Calculated properties

DFT-HSE06 run on beta-gallium sesquioxide, Ca_Ga-Be_Ga complex, most stable configuration of each charge state (remark: the supercell may bias an open shell's anisotropy; not checked against measurements) finished: strain derivative of the defect formation energy, dE_f/dε, for biaxial tension in the (001) plane, q = -1, E_F at the VBM = -91 meV/%, dE_f/dε (uniaxial stress ∥ [100], tensile ε > 0, q = -1, E_F = E_VBM) = -34 meV/%
harmonic transition-state theory on rev-vdW-DF2 run on WSi2(112) surface reaction W(CH3)6* → W(CH2)(CH3)5* + H* (tetragonal structure, Si-terminated slab, 7.2 at./nm² of preadsorbed H), 1.24 nm² of surface per periodic cell (remark: this method missed its lab check on clean surfaces' barriers; only an estimate, as no saddle converged; may be too fast, as any rise to the separated fragments isn't counted) finished: log10 of the forward rate coefficient in s⁻¹ at 200 °C = 4.6, log10 of the forward rate coefficient in s⁻¹ at 300 °C = 5.9, log10 of the forward rate coefficient in s⁻¹ at 400 °C = 6.7
DFT-r2SCAN run on amorphous In-Ga-Zn oxide (In:Ga:Zn = 5:1:6), O atom (bonded to 1 In, 1 Ga and 2 Zn; 2.90 Å from the defect) at interstitial H (charge -1; as H on metal; nearest metals In at 1.8 Å, Ga at 2.2 Å, Zn at 2.6 Å, Zn at 2.7 Å and Ga at 2.9 Å) (remark: not checked against measurements; a learned potential made the glass; usually not the lowest form at this charge; without the cell's charged background, about 0.2 eV higher per unit of positive charge; with the core hole its sign may differ) finished: O 1s XPS binding energy shift (initial-state approximation) referenced to the mean of all O sites in the defect-free film = -0.02 eV, defect-induced initial-state shift in the O 1s binding energy of the same atom = -0.21 eV
r2SCAN+rVV10 run on bare Rh(111), surface Rh atom (bonded to H and 9 Rh, and to Si of the adsorbate; 0.1 Å above the adsorbate-free surface's top heavy atom) beside reacted SiH2 (split into SiH (on Rh) and H (on Rh)), coverage 1.01 per nm² (remark: other products may be lower) finished: r(Rh-H) = 1.79 Å, minimum Rh–Rh bond length = 2.68 Å, d_max(Rh–Rh) = 2.78 Å, substrate–adsorbate bond distance d(Rh–Si) = 2.29 Å
rev-vdW-DF2 run on α-cristobalite SiO2(101) with 4.9 single silanols per nm², band of the Si-O stretch of O bonded to Mo and Si (mixed with the Mo-O stretch of O bonded to Mo and Si; one mode per cell) at the reacting site after the step O-MoCl4* + H2O → O-MoCl3(OH)* + HCl (earlier: MoCl5 binds at O-H and loses Cl as HCl), 1.6 nm² cell (remark: not checked against measurements; the product may have lower forms) finished: out-of-plane IR intensity per cell = 360 km/mol
rev-vdW-DF2 run on amorphous InGaZnO4 with 6.9 OH per nm², band of the Sn-O stretch of OH bonded to Sn (one mode per cell) at the reacting site after the step O-SnMe3* + H2O → O-SnMe2(OH)* + CH4 (earlier: SnMe4 binds at O-H and loses Me as CH4), 1.2 nm² cell (remark: not checked against measurements; one small patch, and a learned potential made the glass; the product may have lower forms) finished: out-of-plane IR intensity per cell = 0.0 km/mol
DFT-r2SCAN run on GaN [F-43m], in tension along [100], other stresses relaxed finished: true stress at 15% elongation = 34.5 GPa, true stress at 17.5% elongation = 40.8 GPa, true stress at 20% elongation = 47.0 GPa, true stress at 22.5% elongation = 52.7 GPa, true stress at 25% elongation = 58.1 GPa, true stress at 27.5% elongation = 62.7 GPa
DFT-r2SCAN run on amorphous Ga-Zn oxide (Ga:Zn = 1:1), O atom (bonded to 1 Ga and 2 Zn; 2.84 Å from the defect) at an O vacancy holding one H (charge -1; as H on metal; the missing O was bonded to 1 Ga and 3 Zn; nearest metals Ga at 1.8 Å, Zn at 2.6 Å, Zn at 2.6 Å, Zn at 2.7 Å and Ga at 2.8 Å) (remark: not checked against measurements; a learned potential made the glass; metals trap two of the electrons; includes a lasting rearrangement of the glass; without the cell's charged background, about 0.2 eV higher per unit of positive charge; with the core hole its sign may differ) finished: O 1s XPS binding energy shift (initial-state approximation) referenced to the mean of all O sites in the defect-free film = -0.46 eV, defect-induced initial-state shift in the O 1s binding energy of the same atom = 0.21 eV